B20 cobalt monogermanide (#198) by DFT-r2SCAN => volume 12 Å³/atom